Computed values

compound  symmetry  case  functional  result
Heusler LuCu2In  Fm-3m  (110) surface, 4.6 Å film  PET-OMat-S (machine-learned potential)  specific surface energy 1.12 J/m^2
Mg2Cd3Te5  Cm  neutral Mg interstitial, 30-atom cell  r²SCAN  displacement d_max of the most displaced host atom 2.115 Å